Calculated properties

According to SCAN, Rh substituting for Ru in Na4RuH6 (R-3c) (1 in 4) (remark: doubtful: it includes the strain energy of another functional's geometry) has a ΔE_sub of 0.63 eV.